Simulation summary

* hexagonal TlLaSe2 (P63/mmc, No. 194): r2SCAN+rVV10 average QTAIM charge of Tl 0.56 e, average QTAIM charge of La 1.83 e, average QTAIM charge of Se -1.20 e
* monoclinic Na3MoF6 (P21/c, No. 14): r2SCAN+U average QTAIM charge of Na 0.91 e, average QTAIM charge of Mo 2.14 e, average QTAIM charge of F -0.81 e
* cubic MgPdAs (F-43m, No. 216): r2SCAN average QTAIM charge of Mg 1.62 e, average QTAIM charge of Pd -0.99 e, average QTAIM charge of As -0.63 e
* cubic Sc3ZrN3 (I-43m, No. 217): r2SCAN average QTAIM charge of Sc 1.67 e, average QTAIM charge of Zr 0.93 e, average QTAIM charge of N -1.96 e
* GaSn2 (C2/m): r2SCAN average QTAIM charge of Ga -0.06 e, average QTAIM charge of Sn 0.03 e
* Sc4AsSe2 (Cmcm): r2SCAN average QTAIM charge of Sc 1.37 e, average QTAIM charge of As -2.07 e, average QTAIM charge of Se -1.71 e
* Zn4Ga5Al2 (C2/m): r2SCAN average QTAIM charge of Zn -0.26 e, average QTAIM charge of Ga -0.11 e, average QTAIM charge of Al 0.80 e
* orthorhombic CaLaIr2Ga (Imm2, No. 44): r2SCAN average QTAIM charge of Ca 1.36 e, average QTAIM charge of La 1.41 e, average QTAIM charge of Ir -1.46 e, average QTAIM charge of Ga 0.16 e
* monoclinic BiFe2GaO6 (C2/c, No. 15): r2SCAN+U average QTAIM charge of Bi 2.01 e, average QTAIM charge of Fe 1.88 e, average QTAIM charge of Ga 1.91 e, average QTAIM charge of O -1.28 e
* hexagonal SrRh6GeAs3 (P-6m2, No. 187): r2SCAN average QTAIM charge of Sr 1.36 e, average QTAIM charge of Rh -0.24 e, average QTAIM charge of Ge 0.46 e, average QTAIM charge of As -0.12 e
* tetragonal CaTa2Rh3 (P4/mmm, No. 123): r2SCAN average QTAIM charge of Ca 1.30 e, average QTAIM charge of Ta 1.39 e, average QTAIM charge of Rh -1.36 e
* vacancy-ordered double perovskite Cs2ZrCl6: r2SCAN+rVV10 average QTAIM charge of Cs 0.88 e, average QTAIM charge of Zr 2.45 e, average QTAIM charge of Cl -0.70 e
* C14H15ClCuN2O7 (P-1): r2SCAN+rVV10 average QTAIM charge of N -1.32 e, average QTAIM charge of H 0.28 e, average QTAIM charge of Cu 1.13 e, average QTAIM charge of C 0.47 e, average QTAIM charge of O -1.24 e, average QTAIM charge of Cl -0.65 e
* monoclinic C5H14AsNO4 (P21, No. 4): r2SCAN+rVV10 average QTAIM charge of C 0.12 e, average QTAIM charge of H 0.19 e, average QTAIM charge of As 2.81 e, average QTAIM charge of O -1.24 e, average QTAIM charge of N -1.15 e
* orthorhombic Fe2HfSi (Cmcm, No. 63): r2SCAN average QTAIM charge of Fe -0.38 e, average QTAIM charge of Hf 1.52 e, average QTAIM charge of Si -0.76 e
* orthorhombic La5Ni2Al3 (Cmcm, No. 63): r2SCAN average QTAIM charge of La 0.94 e, average QTAIM charge of Ni -1.83 e, average QTAIM charge of Al -0.35 e
* La6Sb2TeSe3 (C2/m): r2SCAN+rVV10 average QTAIM charge of La 1.55 e, average QTAIM charge of Sb -1.69 e, average QTAIM charge of Te -1.40 e, average QTAIM charge of Se -1.51 e
* monoclinic K3LiPd2O6 (C2/m, No. 12): r2SCAN average QTAIM charge of K 0.82 e, average QTAIM charge of Li 0.90 e, average QTAIM charge of Pd 1.42 e, average QTAIM charge of O -1.03 e
* tetragonal Zr4FeRh (P4/mcc, No. 124): r2SCAN average QTAIM charge of Zr 0.95 e, average QTAIM charge of Fe -1.87 e, average QTAIM charge of Rh -1.94 e
* tetragonal SrAu2ZnSi (I-4m2, No. 119): r2SCAN average QTAIM charge of Sr 1.46 e, average QTAIM charge of Au -1.12 e, average QTAIM charge of Zn 0.40 e, average QTAIM charge of Si 0.38 e
* rhombohedral Pt2CuSi4 (R-3m, No. 166): r2SCAN average QTAIM charge of Pt -1.88 e, average QTAIM charge of Cu 0.02 e, average QTAIM charge of Si 0.94 e
* CuFeI4 (I-4): r2SCAN+U+rVV10 average QTAIM charge of Cu 0.42 e, average QTAIM charge of Fe 1.11 e, average QTAIM charge of I -0.38 e
* tetragonal UFe2Si2 (I4/mmm, No. 139): r2SCAN average QTAIM charge of U 1.49 e, average QTAIM charge of Fe -0.03 e, average QTAIM charge of Si -0.72 e
* orthorhombic MgW2O6 (Pmn21, No. 31): r2SCAN+U average QTAIM charge of Mg 1.77 e, average QTAIM charge of W 2.91 e, average QTAIM charge of O -1.26 e
* hexagonal Y3Ga4Ge2 (P-62m, No. 189): r2SCAN average QTAIM charge of Y 1.54 e, average QTAIM charge of Ga -0.44 e, average QTAIM charge of Ge -1.44 e
* orthorhombic EuNi5P3 (Cmcm, No. 63): r2SCAN average QTAIM charge of Eu 1.40 e, average QTAIM charge of Ni 0.08 e, average QTAIM charge of P -0.61 e
* NbRu4Sn3 (I4/mmm): r2SCAN average QTAIM charge of Nb 1.32 e, average QTAIM charge of Ru -0.75 e, average QTAIM charge of Sn 0.56 e
* hexagonal TaPdCu (P-6m2, No. 187): r2SCAN average QTAIM charge of Ta 1.13 e, average QTAIM charge of Pd -0.85 e, average QTAIM charge of Cu -0.27 e
* monoclinic Mg6PdZn5 (P2/m, No. 10): r2SCAN average QTAIM charge of Mg 1.55 e, average QTAIM charge of Pd -2.22 e, average QTAIM charge of Zn -1.41 e
* tetragonal MgZrCo2 (P4/mmm, No. 123): r2SCAN average QTAIM charge of Mg 1.54 e, average QTAIM charge of Zr 1.31 e, average QTAIM charge of Co -1.43 e
* orthorhombic PbTeS3 (Pnma, No. 62): r2SCAN+rVV10 average QTAIM charge of Pb 1.10 e, average QTAIM charge of Te 1.25 e, average QTAIM charge of S -0.78 e
* tetragonal Sr2Ni3ZnAs4 (P-4m2, No. 115): r2SCAN average QTAIM charge of Sr 1.38 e, average QTAIM charge of Ni -0.10 e, average QTAIM charge of Zn 0.43 e, average QTAIM charge of As -0.72 e